First-principles data

ordered Mg0.25Hg0.5Cd0.25Se [No. 121] was studied in GW (G0W0 from r²SCAN), where its calculated least direct gap equals 1.31 eV, its quasiparticle weight at valence top equals 0.75, its quasiparticle weight at conduction bottom equals 0.78, its calculated band gap with spin-orbit coupling equals 1.21 eV and its calculated least direct gap with spin-orbit coupling equals 1.21 eV. Pd5Bi2 [No. 12] was studied in r2SCAN, where its plasma frequency equals 3.76 eV, its rms Fermi velocity equals 5.07 ×10⁵ m/s, its resistivity times mean free path equals 19.2 ×10⁻¹⁶ Ω m², its lowest plasma frequency equals 2.95 eV, its highest plasma frequency equals 4.49 eV and its resistivity times mean free path along best axis equals 14.5 ×10⁻¹⁶ Ω m². Cu3Au2 [Immm] was studied in r2SCAN, where its absorption of a small sphere in water (400 to 700 nm) equals 28 μm²/μm³ and its absorption of a small sphere in water (700 to 1350 nm) equals 2.1 μm²/μm³. W2Zn9Ga3 [No. 164] was studied in r2SCAN, where its mean interband ε2 from 800 to 2500 nm equals 12. Within r2SCAN, La2CoNi3As4 [No. 115] is found to have a net moment of 0.2 μB/atom. Th2IrCl2 [No. 12] was studied in r²SCAN+rVV10, where its calculated band gap with spin-orbit coupling equals 0.00 eV. Within r²SCAN+rVV10, Tl2PbCl2F2 [I4/mmm] is found to have an electron mass (in the ab plane) of 0.94 m_e and an electron mass (along c) of 0.62 m_e. Within r2SCAN, Ba3Tm4O9 [No. 155] is found to have an electron mass (in the ab plane) of 1.5 m_e and an electron mass (along c) of 0.72 m_e. Within r²SCAN+U, LiTiO2 [Fddd] is found to have a largest spin moment within a sphere of 0.65 μB. Within r²SCAN+rVV10 shifted to the HSE06 gap, C6H4Ag2AsNO6 [No. 4] is found to have a calculated onset above band gap of 0.46 eV, an onset of direct absorption at 10 per μm of 3.65 eV, a direct absorption at 589 nm of 0.15 per μm and an efficiency of an ideal solar cell 0.5 μm thick by direct absorption of 10.5 %. C16H13Br4N [P-1] was studied in r²SCAN+rVV10 shifted to the HSE06 gap, where its refractive index at long wavelengths equals 1.89, its electronic permittivity equals 3.57, its refractive index at 589 nm equals 1.97, its birefringence at long wavelengths equals 0.547, its birefringence at 589 nm equals 0.662 and its Abbe number equals 14. Within r2SCAN, ScPd6Au2 [P42/mnm] is found to have a reflectance (450 nm) of 51 %, a reflectance (550 nm) of 53 %, a reflectance (633 nm) of 56 % and a reflectance (650 nm) of 56 %. FePd8 [No. 139] was studied in r2SCAN, where its electrons per atom (filled shells, Fe 3d) equals 6.3, its band centre from the Fermi level (filled shells, Fe 3d) equals -4.08 eV, its electrons per atom (filled shells, Pd 4d) equals 9.3 and its band centre from the Fermi level (filled shells, Pd 4d) equals -2.72 eV. Within r²SCAN+rVV10, ordered Rb2AgSb0.5P0.5 [No. 38] is found to have an energy above hull of 8 meV/atom, a cohesive energy of 2.43 eV/atom, a density of 4.37 g/cm³ and a formation energy with spin-orbit coupling of -0.433 eV/atom. Within r2SCAN, Sr3In2Sn4 [No. 12] is found to have a resistivity times mean free path along worst axis of 67.1 ×10⁻¹⁶ Ω m². Within r2SCAN, Rb2TlAlF6 [No. 225] is found to have a distance to the next valence band of 1.46 eV.